Simulation summary

Q: What does HSE06 give for orthorhombic niobium palladium silicide NbPdSi(010) surface (Pnma, No. 62) (film thickness 3.7 Å)?
A: The density of states within about 0.2 eV of the Fermi level is 0.452 states/eV per atom.

Q: What does r2SCAN+SOC give for the (010) facet of orthorhombic Pt4Pd3 intermetallic (Immm, No. 71) (film thickness 3.9 Å)?
A: The density of states within about 0.2 eV of the Fermi level is 1.501 states/eV per atom.

Task: estimate the HSE06 result for the (100) facet of monoclinic Pt3Au2Cu4 intermetallic (C2/m, No. 12) (film thickness 4.0 Å).
Answer: density of states within about 0.2 eV of the Fermi level 0.259 states/eV per atom

Task: estimate the r2SCAN result for the (110) surface of Sr2Ir (Fm-3m) (10.1 Å film).
Answer: density of states within about 0.2 eV of the Fermi level 0.953 states/eV per atom

Q: What does PBEsol give for orthorhombic lanthanum copper oxide La2Cu2O5(010) surface (Pbam, No. 55) (film thickness 15.6 Å)?
A: The density of states within about 0.2 eV of the Fermi level is 0.320 states/eV per atom.

Q: What does rVV10 give for monoclinic magnesium platinum silicide MgPt2Si2 (C2/m, No. 12)?
A: The density of states within about 0.2 eV of the Fermi level is 0.279 states/eV per atom.

Task: estimate the HSEsol result for the (101) facet of tetragonal W2Cr intermetallic (I4/mmm, No. 139) (film thickness 11.6 Å).
Answer: density of states within about 0.2 eV of the Fermi level 0.475 states/eV per atom

Q: What does r2SCAN give for monoclinic zirconium tantalum germanide Zr2Ta3Ge4(010) surface (P2_1/c, No. 14) (film thickness 6.9 Å)?
A: The density of states within about 0.2 eV of the Fermi level is 0.616 states/eV per atom.

Q: What does rVV10 give for a film with its surfaces parallel to the (100) planes of RuB2 (ruthenium diboride) (thickness of about 10 Å, with substitution of the outermost Ru by Ir)?
A: The density of states within about 0.2 eV of the Fermi level is 0.270 states/eV per atom.

Task: estimate the r2SCAN result for the (100) facet of tetragonal NiCu3 intermetallic (I4/mmm, No. 139) (film thickness 7.1 Å) (remark: doubtful).
Answer: density of states within about 0.2 eV of the Fermi level 0.440 states/eV per atom

Q: What does HSE06 give for the (100) facet of tetragonal YTi2Ga2 intermetallic (I4/mmm, No. 139) (film thickness 4.0 Å)?
A: The density of states within about 0.2 eV of the Fermi level is 0.522 states/eV per atom, the spin polarisation near the Fermi level is 32.13 % and the largest spin moment on one atom is 1.194 μB.

Task: estimate the HSE06 result for the (010) facet of orthorhombic Pd5Sn intermetallic (Cmmm, No. 65) (film thickness 11.4 Å).
Answer: density of states within about 0.2 eV of the Fermi level 0.472 states/eV per atom